First-principles data

Q: What does r²SCAN + spin-orbit coupling give for FeNi14As (No. 123)?
A: The magnetocrystalline anisotropy coefficient is 0.24 MJ/m³, the MCA energy is 0.017 meV per magnetic atom, the anisotropy field is 0.74 T, the magnetic hardness parameter is 0.67 and the theoretical (BH)_max is 131 kJ/m³.

Task: estimate the r²SCAN + spin-orbit coupling result for Ba2MnTe2F2 (No. 115).
Answer: magnetocrystalline anisotropy coefficient -0.023 MJ/m³ and MCA energy -0.027 meV per magnetic atom

Task: estimate the r²SCAN + spin-orbit coupling result for V5FeIr4 (No. 123).
Answer: magnetocrystalline anisotropy coefficient 0.0030 MJ/m³ and MCA energy 0.0013 meV per magnetic atom

Task: estimate the r²SCAN + spin-orbit coupling result for NiRh2Ir3 (No. 15).
Answer: magnetocrystalline anisotropy coefficient 0.32 MJ/m³, MCA energy 0.16 meV per magnetic atom, anisotropy field 3.2 T, magnetic hardness parameter 2.52 and theoretical (BH)_max 13 kJ/m³

Q: What does r²SCAN + spin-orbit coupling give for Sr2FeGeN (No. 11)?
A: The magnetocrystalline anisotropy coefficient is 0.30 MJ/m³ and the MCA energy is 0.22 meV per magnetic atom.

Task: estimate the r²SCAN + spin-orbit coupling result for Ti2Co2Ag (P4/mbm).
Answer: magnetocrystalline anisotropy coefficient 0.27 MJ/m³ and MCA energy 0.058 meV per magnetic atom

Task: estimate the r²SCAN + spin-orbit coupling result for CrBe2 Laves phase.
Answer: magnetocrystalline anisotropy coefficient 0.0069 MJ/m³ and MCA energy 0.0012 meV per magnetic atom

Task: estimate the r²SCAN + spin-orbit coupling result for La2FeCuC (No. 123).
Answer: magnetocrystalline anisotropy coefficient -0.25 MJ/m³ and MCA energy -0.17 meV per magnetic atom

Q: What does r²SCAN + spin-orbit coupling give for Zn2MnAl3S8 (No. 166)?
A: The magnetocrystalline anisotropy coefficient is 0.0051 MJ/m³ and the MCA energy is 0.0080 meV per magnetic atom.

Q: What does r²SCAN + spin-orbit coupling give for Fe2O(CO3)2 (C2/c)?
A: The magnetocrystalline anisotropy coefficient is 0.012 MJ/m³ and the MCA energy is 0.0052 meV per magnetic atom.

Q: What does r²SCAN + spin-orbit coupling give for CrFe2SnC (No. 12)?
A: The magnetocrystalline anisotropy coefficient is 0.55 MJ/m³ and the MCA energy is 0.073 meV per magnetic atom.

Task: estimate the r²SCAN + spin-orbit coupling result for AgMnOS (P4/nmm).
Answer: magnetocrystalline anisotropy coefficient -0.27 MJ/m³ and MCA energy -0.11 meV per magnetic atom

Q: What does r²SCAN + spin-orbit coupling give for Cr2AlSi3 (No. 99)?
A: The magnetocrystalline anisotropy coefficient is 0.0071 MJ/m³ and the MCA energy is 0.0016 meV per magnetic atom.

Q: What does r²SCAN + spin-orbit coupling give for LiFeSi2O6 (No. 15)?
A: The magnetocrystalline anisotropy coefficient is 0.19 MJ/m³ and the MCA energy is 0.12 meV per magnetic atom.

Task: estimate the r²SCAN + spin-orbit coupling result for MoCr22C6 (No. 225).
Answer: magnetocrystalline anisotropy coefficient 0.16 MJ/m³ and MCA energy 0.014 meV per magnetic atom

Task: estimate the r²SCAN + spin-orbit coupling result for MnCoGa2 (I4/mmm).
Answer: magnetocrystalline anisotropy coefficient -0.30 MJ/m³ and MCA energy -0.049 meV per magnetic atom